First-principles data

[r2SCAN on r2SCAN+rVV10 geometries] amorphous Si2N2O, reaction Si-N + NH3 → Si-NH2 + H-N of one molecule with one Si-N bond, at one 1.79 Å bond picked for a low transition state, with the attacked Si bonded to 4 N, and the leaving N to 3 Si at angles of 93° and 156° to the bond (remark: barely checked against measurements; a learned potential made the glass; probably about 0.2 eV too low, to judge by coupled cluster on molecules): transition-state energy relative to the gas-phase molecule and pristine glass = 0.33 eV, barrier to reaction from the molecule's energetically most favourable state beside the bond = 0.43 eV
[rev-vdW-DF2//r2SCAN+rVV10] bare Ru(0001), reaction Ti(NMe2)4 → C8H23N4Ti* + H* (by C-H scission; Ti(NMe2)4 = tetrakis(dimethylamido)titanium) at a full inhibitor layer of aniline (bound by aniline → C6H6N* + ½ H2; 1.9 per nm²), 1.57 nm² cell (remark: not checked against measurements): transition-state energy relative to the separated reactants = -0.10 eV, activation barrier relative to the adsorbed state = 0.72 eV, inhibitor-induced shift in transition-state energy (inhibited minus uninhibited surface, each at its best site) = 2.55 eV, ΔEr for forming the adsorbed products from the non-interacting reactants = -0.81 eV
[r2SCAN+rVV10] amorphous SiO2 with 4.1 OH per nm², reaction O-[C5H15N2Si]* + Ru(EtCp)2 → O-Ru(EtCp)* + [C5H15N2Si]EtCp (Ru(EtCp)2 = bis(ethylcyclopentadienyl)ruthenium) at a full inhibitor layer of tris(dimethylamino)(methyl)silane (bound by SiMe(NMe2)3 + H* → SiC5H15N2* + C2H7N; 1.4 per nm²), 1.45 nm² cell (remark: not checked against measurements; from a constrained structure, not a true saddle; one patch of a glass that a learned potential made; the slab has a lower form): transition-state energy relative to the separated reactants = 3.95 eV, activation barrier relative to the adsorbed state = 4.85 eV
[ωB97M-V//r2SCAN+rVV10] hydroxylated monoclinic ZrO₂(1̄11) with 4.5 bridging OH nm⁻², reaction SiMe2(NMe2)2 → SiMe2(NMe2)* + NMe2* (SiMe2(NMe2)2 = bis(dimethylamino)dimethylsilane), cell footprint 1.33 nm² (remark: r2SCAN+rVV10 missed its lab check on barriers; a lower path may exist): transition-state energy relative to the separated reactants = 0.05 eV
[optB88-vdW//r2SCAN+rVV10] clean TiN(100) surface, reaction [C6H5N]H* + HfCl4 → [C6H5N]HfCl3* + HCl at a full inhibitor layer of aniline (bound by aniline → C6H6N* + ½ H2; 4.5 per nm²), less one molecule per cell,, cell footprint 1.78 nm² (remark: not checked against measurements; from a constrained structure, not a true saddle; the products lie above the transition state): transition-state energy relative to the separated reactants = 0.53 eV
[ωB97M-V//r2SCAN+rVV10] amorphous Si₃N₄ with 4.3×10¹⁴ cm⁻² NH₂ and 4.3×10¹⁴ cm⁻² NH, reaction N-H* + HfCp(NMe2)3 → N-Hf(C5H5)(NMe2)2* + HNMe2 (HfCp(NMe2)3 = (cyclopentadienyl)tris(dimethylamido)hafnium) at a full inhibitor layer of methanesulfonic acid (bound by MeSO3H + NH2* → CH3SO3* + NH3; 3.4 per nm²), cell footprint 1.16 nm² (remark: not checked against measurements; a spectator ligand has slipped on or left its metal; from a constrained structure, not a true saddle; its edge-sharing tetrahedra may be unusually reactive; one patch of a glass that a learned potential made; the slab has a lower form): transition-state energy relative to the separated reactants = 1.50 eV, activation barrier relative to the adsorbed state = 2.42 eV, inhibitor-induced shift in transition-state energy (inhibited minus uninhibited surface, each at its best site) = 2.04 eV
[HSE06-D3(BJ)//r2SCAN+rVV10] amorphous HfO₂ with 6.7 OH/nm², reaction O-H* + MoCl5 → O-MoCl4* + HCl, cell footprint 1.19 nm² (remark: r2SCAN+rVV10 missed its lab check on barriers; one patch of a glass that a learned potential made; the saddle may be that of another motion): transition-state energy relative to the separated reactants = -2.36 eV
[optB88-vdW//r2SCAN+rVV10] amorphous TiO₂ with 4.1 OH/nm², reaction O-H* + HfCl4 → O-HfCl3* + HCl at a full inhibitor layer of bis(dimethylamino)dimethylsilane (bound by SiMe2(NMe2)2 + H* → SiC4H12N* + C2H7N; 2.0 per nm²), less one molecule per cell,, cell footprint 1.46 nm² (remark: not checked against measurements; from a constrained structure, not a true saddle; one patch of a glass that a learned potential made): transition-state energy relative to the separated reactants = -1.41 eV, activation barrier relative to the adsorbed state = 0.40 eV, inhibitor-induced shift in transition-state energy (inhibited minus uninhibited surface, each at its best site) = -0.03 eV
[r2SCAN+rVV10] organosilicate glass (SiCOH) with CH3/Si = 2/3 (Si₂₇C₁₈O₄₅H₅₄ model), reaction Si-CH3 + HCl → Si-Cl + CH4 of one molecule with one Si-CH3 bond, one site picked for a low-lying product, d(Si–C) = 1.85 Å, attacked Si bound to 3 O + 1 C, leaving C to 3 H + 1 Si, ∠Si–C–X = 111°, 111°, 111° (remark: barely checked against measurements; the glass is a bond-switching model; probably about 0.2 eV too low, to judge by coupled cluster on molecules): transition-state energy relative to the gas-phase molecule and pristine glass = 1.70 eV, barrier to reaction from the molecule's energetically most favourable state beside the bond = 1.99 eV
[optB88-vdW//r2SCAN+rVV10] amorphous Ta₂O₅ with 4.7 OH/nm², reaction O-[C4H12NSi]* + MoO2Cl2 → O-MoOCl2(O[C4H12NSi])* at a full inhibitor layer of bis(dimethylamino)dimethylsilane (bound by SiMe2(NMe2)2 + H* → SiC4H12N* + C2H7N; 3.1 per nm²), cell footprint 1.27 nm² (remark: not checked against measurements; one patch of a glass that a learned potential made; the slab has a lower form): transition-state energy relative to the separated reactants = 1.30 eV, activation barrier relative to the adsorbed state = 2.23 eV, ΔEr for forming the adsorbed products from the non-interacting reactants = -0.11 eV
[r2SCAN+rVV10] clean Cu(111), reaction Ru(EtCp)2 → Ru(EtCp)* + EtCp* (Ru(EtCp)2 = bis(ethylcyclopentadienyl)ruthenium) at a full inhibitor layer of butylphosphonic acid (bound by BuPO3H2 → PC4H10O3* + ½ H2; 5.4 per nm²), less one molecule per cell,, cell footprint 1.48 nm² (remark: not checked against measurements; a surface atom is drawn up, over an unknown barrier; from a constrained structure, not a true saddle; the inhibitors move aside, over an unknown barrier; the reference layer relaxed to a lower form): transition-state energy relative to the separated reactants = 3.78 eV, activation barrier relative to the adsorbed state = 4.31 eV, inhibitor-induced shift in transition-state energy (inhibited minus uninhibited surface, each at its best site) = 3.91 eV
[rev-vdW-DF2//r2SCAN+rVV10] amorphous Al₂O₃ with 7.2 OH/nm², reaction O-H* + Hf(NO3)4 → O-Hf(NO3)3* + HNO3, cell footprint 1.11 nm² (remark: r2SCAN+rVV10 missed its lab check on barriers; one patch of a glass that a learned potential made; other bonds change too; the slab has a lower form): transition-state energy relative to the separated reactants = -1.01 eV
[rev-vdW-DF2//r2SCAN+rVV10] clean Si(001)-2×1, with one P atom just under the site, reaction PH3(g) → PH2* + H* (dissociative adsorption) at the two atoms of one dimer (bare Si and bare Si), 2.36 nm² cell (remark: r2SCAN+rVV10 missed its lab check on barriers): transition-state energy relative to the separated reactants = -0.42 eV, reverse barrier height Eb,rev = 1.74 eV
[rev-vdW-DF2//r2SCAN+rVV10] clean W(110), reaction HfI4 → HfI3* + I* at a full inhibitor layer of butylphosphonic acid (bound by BuPO3H2 → PC4H10O3* + ½ H2; 5.4 per nm²), cell footprint 1.48 nm² (remark: not checked against measurements; from a constrained structure, not a true saddle): transition-state energy relative to the separated reactants = 7.77 eV, activation barrier relative to the adsorbed state = 8.34 eV, inhibitor-induced shift in transition-state energy (inhibited minus uninhibited surface, each at its best site) = 12.47 eV
[optB88-vdW//r2SCAN+rVV10] bare Mo(110), reaction SiH2(NEt2)2 → SiH(NEt2)2* + H* (SiH2(NEt2)2 = bis(diethylamino)silane) at a full inhibitor layer of butanethiol (bound by BuSH → C4H9S* + ½ H2; 5.9 per nm²), 1.54 nm² cell (remark: not checked against measurements; a surface atom is drawn up, over an unknown barrier; from a constrained structure, not a true saddle): transition-state energy relative to the separated reactants = 5.64 eV, activation barrier relative to the adsorbed state = 6.36 eV
[rev-vdW-DF2//r2SCAN+rVV10] native copper oxide modeled as Cu₂O(100) with 5.6 bridging OH nm⁻², reaction [C5H7O2]* + Ru(EtCp)2 → EtCp* + [C5H7O2]Ru(EtCp)* (Ru(EtCp)2 = bis(ethylcyclopentadienyl)ruthenium) at a full inhibitor layer of acetylacetone (enol) (bound by Hacac + OH* → C5H7O2* + H2O; 2.8 per nm²), cell footprint 1.43 nm² (remark: not checked against measurements; from a constrained structure, not a true saddle; the constraint may raise the top): transition-state energy relative to the separated reactants = 2.88 eV, activation barrier relative to the adsorbed state = 3.44 eV
[r2SCAN+rVV10] amorphous SiOₓ with x = 1.5 (modelled as Si44O66), reaction Si-Si + H2O → Si-OH + H-Si of one molecule with one Si-Si bond, lowest found in a search over such bonds (remark: barely checked against measurements; the glass is a bond-switching model; probably about 0.2 eV too low, to judge by coupled cluster on molecules): transition-state energy relative to the gas-phase molecule and pristine glass = 0.97 eV
[PBE0-D3(BJ) on r2SCAN+rVV10 geometries] amorphous hydrogenated silicon carbide (a-SiC:H) containing 42 at.% hydrogen (Si₄₀C₄₄H₆₀ model), reaction Si-Si + NH3 → Si-NH2 + H-Si of one molecule with one Si-Si bond, at a representative 2.33 Å Si–Si bond, attacked Si coordinated by 1 H, 1 C and 2 Si, leaving Si by 3 C and 1 Si at 99°, 103° and 114° to the bond (remark: barely checked against measurements; the glass is a bond-switching model; probably about 0.2 eV too low, to judge by coupled cluster on molecules): transition-state energy relative to the gas-phase molecule and pristine glass = 2.73 eV
[r2SCAN+rVV10] fluorosilicate glass (SiOF) with 7% F (modelled as Si36F8O68), reaction Si-F + HF → Si-F + HF of one molecule with one Si-F bond, at one 1.58 Å bond picked as typical, with the attacked Si bonded to F at 1.58, O at 1.60, O at 1.60 and O at 1.61 Å, and the leaving F to 1 Si (remark: barely checked against measurements; the glass is a bond-switching model; probably about 0.2 eV too low, to judge by coupled cluster on molecules): transition-state energy relative to the gas-phase molecule and pristine glass = 1.12 eV, barrier to reaction from the molecule's energetically most favourable state beside the bond = 1.56 eV